Calculated properties

ZnEt2 adsorbed on hydroxylated α-Al2O3(0001), with 5.1 terminal OH and 5.1 bridging OH per nm², non-dissociative adsorption, θ = 0.73 nm⁻²
functional: r2SCAN+rVV10
E_def,surf: 0.33 eV
distortion energy of the adsorbate, E_dist,ads: 0.14 eV
interaction term of the adsorption energy, with adsorbate and surface in their deformed geometries: -1.25 eV
nonlocal dispersion contribution to the adsorption energy: -0.46 eV

HfCp(NMe2)3 adsorbed on bare β-Si3N4(0001), non-dissociative adsorption, θ = 0.67 nm⁻²
functional: r2SCAN+rVV10
remark: partly dissociated, with a bond stretched by over 18%; the surface is metastable, as it has a lower form; at best metastable, as a reacted form is lower in r2SCAN+rVV10
E_def,surf: 3.38 eV
distortion energy of the adsorbate, E_dist,ads: 7.64 eV
interaction term of the adsorption energy, with adsorbate and surface in their deformed geometries: -16.89 eV
nonlocal dispersion contribution to the adsorption energy: -1.20 eV